pristine CoSi2(111) terminated by a complete Si–Co–Si triple layer, surface Si atom (bonded to 3 Co and Si, and to Cl and W of the adsorbate; 0.1 Å above the adsorbate-free surface's top heavy atom) beside reacted WCl5 (split into Cl2W (on Co and Si), 2 × Cl (on Si) and Cl (on Co and Si)), coverage 0.91 per nm² by r2SCAN+rVV10 (remark: other products may be lower) => length of the shortest silicon–cobalt bond 2.27 Å, longest Si–Co bond length 2.29 Å, silicon–silicon bond length 2.59 Å, surface–adsorbate Si–Cl bond length 2.20 Å, surface–adsorbate Si–W bond length 2.43 Å